DFT results

At the OFR2 level, Ni3Pd (#139) (ferromagnetic order) shows a density of states within about 0.4 eV of the Fermi level of 1.334 states/eV per atom, a spin polarisation near the Fermi level of -70.57 % and a largest spin moment on one atom of 0.765 μB. According to PBEsol, V2Au3Zn (P4/mmm) has a density of states within about 0.4 eV of the Fermi level of 0.906 states/eV per atom and a largest spin moment on one atom of 1.172 μB. At the r²SCAN level, FePd8Cu2 (#12) (+1% (001) biaxial strain) shows a density of states within about 0.4 eV of the Fermi level of 0.809 states/eV per atom, a spin polarisation near the Fermi level of -30.09 %, a largest spin moment on one atom of 3.634 μB, an energy relative to the unstrained cell of 2.195 meV/atom and a mean in-plane stress, positive in tension of 2.505 GPa. According to r²SCAN, Ag3Ge (#221) has a density of states within about 0.4 eV of the Fermi level of 0.303 states/eV per atom. According to HSEsol, CoFe8Pd3 (#10) has a density of states within about 0.4 eV of the Fermi level of 0.322 states/eV per atom, a spin polarisation near the Fermi level of -36.43 % and a largest spin moment on one atom of 3.446 μB. At the HSE12s level, Hf5Ti3W6 (#6) shows a density of states within about 0.4 eV of the Fermi level of 0.900 states/eV per atom. According to AM05, iron digermanide (#123) (↑↓↑↓ spin stacking of (110) planes) has a density of states within about 0.4 eV of the Fermi level of 0.585 states/eV per atom and a largest spin moment on one atom of 0.000 μB. Measurements on FeGe2 (I4/mcm) find an ordered moment of 1 μB (for Fe, 4.2 K, approximate). At the r²SCAN level, BaSrCaFeS6 (#131) shows a density of states within about 0.4 eV of the Fermi level of 0.569 states/eV per atom, a spin polarisation near the Fermi level of -47.25 % and a largest spin moment on one atom of 2.397 μB. At the HLE17 level, Ta2TiSi3C6 (P3m1) (remark: doubtful: the average over energy may be far from the value at the Fermi level itself, and can even change the other way) shows a density of states within about 0.4 eV of the Fermi level of 0.329 states/eV per atom. At the rev-vdW-DF2 level, Hf2Sn3Se10 (C2/m) (-1.5% biaxial strain in the (001) plane) shows a density of states within about 0.4 eV of the Fermi level of 0.314 states/eV per atom, an energy relative to the unstrained cell of 2.874 meV/atom and a mean in-plane stress, positive in tension of -1.210 GPa. According to HSE06+D3(BJ), HfNbSnS6 (#162) has a density of states within about 0.4 eV of the Fermi level of 0.283 states/eV per atom. According to SG4, La4Cd4SiGe3 (#5) has a density of states within about 0.4 eV of the Fermi level of 0.557 states/eV per atom.